{"formula": "clean Ru(0001)", "case": "surface Ru atom (bonded to H and 9 Ru; level with the adsorbate-free surface's top heavy atom; one of 3 alike) beside adsorbed atomic H, at a coverage of 0.99/nm²", "xc": "r2SCAN on r2SCAN+rVV10 geometries", "Bader effective charge of ruthenium in the ground state [e]": 0.02, "Bader charge of Ru with the core hole (hole charge included) [e]": -0.26}